Calculated properties

Mg2P2O7 (C2/m) (same cell size and shape as Mg2As2O7) was studied in r2SCAN, where its average nearest-neighbor distance ⟨dNN⟩ equals 1.653 Å and its average distance from the P site to its 4 nearest neighbors equals 1.550 Å.